First-principles data

DFT-r2SCAN gives an H atom (neighbours In at 1.86 Å (which has 4 O), In at 1.94 Å (5 O); nearest O at 2.71 and 2.79 Å) at an O vacancy holding one H (charge +1; as H on metal; the missing O was bonded to 2 In and 1 Zn; nearest metals In at 2.0 Å, In at 2.1 Å, Zn at 2.2 Å, Zn at 3.1 Å and Ga at 3.2 Å) in amorphous InGaZnO4 of low density (5.24 g/cm³) (remark: such values missed their lab check, which had only other elements; a learned potential made the glass) a C_Q (e²qQ/h) of ²H of 0.067 MHz and an EFG tensor asymmetry of 0.05.
transition-state theory on r²SCAN+rVV10 with PBEsol's prefactor gives a single Cu adatom on Cu(111) with Mo in a quarter of its top layer (remark: not checked against measurements; the added element's arrangement is assumed) a hopping rate per path in the easiest direction at 25 °C of 3.6e+06 s⁻¹, a hopping rate per path in the easiest direction at 100 °C of 5.4e+07 s⁻¹, a hopping rate per path in the easiest direction at 250 °C of 1.2e+09 s⁻¹ and a hopping rate per path in the easiest direction at 400 °C of 6.4e+09 s⁻¹.